Compound & Symmetry & Functional & Modulus of rigidity (G) [GPa] & Elastic modulus (E) [GPa] \\
\hline
rhombohedral HgMnTe$_{3}$O$_{12}$ & No. 148 & r2SCAN+U & 93 & 223 \\